Simulation summary

1. BeMg4SSe4 in R3m: HSE volume 23.7 Å³ per atom
2. Ga3GdO6 in No. 146: GGA-PBEsol (remark: without LO-TO splitting) highest zone-center phonon 666 cm⁻¹
3. Ti2PtAl3 in P3m1: r²SCAN lowest optical phonon at the zone centre (negative if imaginary) 57.53 cm⁻¹
4. TaTiSi4 in C2/m: r2SCAN+SOC (remark: doubtful: it includes the strain energy of another functional's geometry) formation energy -0.34 eV per atom